| Crystal | Symmetry | Functional | Result |
|---|---|---|---|
| tetragonal Pt₃Cr₂ | I4/mmm | DFT-PBEsol | mass density 16.95 g cm⁻³; average nearest-neighbour interatomic distance 2.592 Å; lattice constant a 2.660 Å; lattice constant c 19.09 Å; mean distance d_avg of the 12 nearest atoms from the Cr site 2.637 Å |
| monoclinic KRbAs₂F₈ | C2 | DFT-PBEsol | mass density 3.258 g cm⁻³; average nearest-neighbour interatomic distance 2.004 Å; lattice constant a 12.30 Å; b lattice parameter 4.623 Å; β (conventional cell) 105.3 degrees; K–neighbour distance averaged over the 8 closest atoms 2.838 Å |